DFT results

orthorhombic Rb(O₂)₂ (space group Cmce) by HSE06 -> theoretical bandgap Eg for a single spin orientation 7.16 eV
Cu3Cr8SnS16 (space group R3m) by HSE06 -> theoretical bandgap Eg for a single spin orientation 0.45 eV
MnSbTe (space group P21/c) by HSE06 -> theoretical bandgap Eg for a single spin orientation 0.87 eV
monoclinic lithium nickel chloride (LiNi₃Cl₈) (space group C2/m) by HSE06 -> theoretical bandgap Eg for a single spin orientation 2.75 eV
NaAg2F4 (space group I41/amd) by HSE06 -> theoretical bandgap Eg for a single spin orientation 4.06 eV
triclinic rubidium thallium copper chloride (Rb₂TlCu₂Cl₆) (space group P-1) by HSE06 -> theoretical bandgap Eg for a single spin orientation 4.89 eV
orthorhombic gadolinium protactinium oxide (GdPa₂O₆) (space group Immm) by HSE06 -> theoretical bandgap Eg for a single spin orientation 5.11 eV
tetragonal strontium protactinium oxide (SrPa₄O₁₀) (space group I4/mmm) by HSE06 -> theoretical bandgap Eg for a single spin orientation 4.04 eV